First-principles data

the dissociation of adsorbed CH3NCH into adsorbed CH3N and CH on the Si-terminated CoSi2(111) surface precovered with 13.5 silicon atoms per nm² (1.12 nm² surface supercell) was studied in harmonic transition-state theory on r2SCAN+rVV10//rev-vdW-DF2 (remark: the same calculation in rev-vdW-DF2 missed its lab check on clean surfaces' barriers; the surface itself rearranges), where its log10 of the forward rate coefficient in s⁻¹ at 200 °C equals -0.1, its log10 of the forward rate coefficient in s⁻¹ at 300 °C equals 2.2, its log10 of the forward rate coefficient in s⁻¹ at 400 °C equals 3.8 and its common logarithm of the rate constant of the back reaction in s⁻¹ per site, at 300 °C and unit coverages equals -7.5.